Calculated properties

At the DFT (PBEsol) level, a Co atom occupying a Ni lattice site (Co(Ni)) in NiPt₂Cr in I4̄m2 (1 out of 8) shows an a-axis lattice constant of 3.713 Å, a unit-cell parameter c of 7.656 Å, an average distance from the impurity site to the 12 nearest atoms of 2.648 Å and a per-atom volume change ΔV/V0 of -0.024 %.